| crystal | space group | method | remark | magnetization M [μB per atom] | measured |
|---|---|---|---|---|---|
| Sr2ZnGe | #11 | r2SCAN | - | 0.0 | - |
| NbMoMn4AlSn | #123 | r2SCAN+rVV10 | - | 1.4 | - |
| InHfPSe6 | #2 | r2SCAN+rVV10 | - | 0.0 | - |
| TcSi2 | #139 | r2SCAN | - | 0.0 | - |
| Ca3Se4 | #164 | r2SCAN | - | 0.0 | - |
| SrGa2BiAs | #166 | r2SCAN+rVV10 | - | 0.0 | - |
| MnFe3Co3Rh | P4/mbm | r2SCAN | - | 2.4 | - |
| Sc4PtSi4 | #12 | r2SCAN | the magnetic order is undecided | 0.0 | - |
| Ba5(BO3)3Br | #20 | r2SCAN | - | 0.0 | - |
| NaIn3 | #221 | r2SCAN | - | 0.0 | - |
| Mo3BN5 | #8 | r2SCAN | - | 0.0 | - |
| GaAlS3 | #9 | HSE06 | - | 0.0 | - |
| Nb3Al3C | #227 | r2SCAN | - | 0.0 | - |
| FeTa3O6F6 | #160 | r2SCAN+U+rVV10 | - | 0.0 | - |
| CuSc3O6 | #148 | r2SCAN | - | 0.0 | - |
| xenon(II) bromide | #26 | r2SCAN+rVV10 | - | 0.0 | - |
| Ru3Pd | #187 | r2SCAN | - | 0.0 | - |
| La3Si3Sb | C2/m | r2SCAN | - | 0.0 | - |
| CuCoAuSe3 | #29 | r2SCAN+rVV10 | the magnetic order is undecided | 0.1 | - |
| BaCo4Pt2 | #147 | r2SCAN | the magnetic order is undecided | 1.1 | - |
| Na3CrF5 | #8 | r2SCANh | - | 0.0 | - |
| LaInGa2O6 | #15 | r2SCAN+rVV10 | - | 0.0 | - |
| L21 Co2ZrAl | - | r2SCAN | - | 0.0 | saturation moment per atom 0.152 μB (at 4.2 or 5 K) |
| Co2TiIn | Fm-3m | PBEsol | - | 0.3 | - |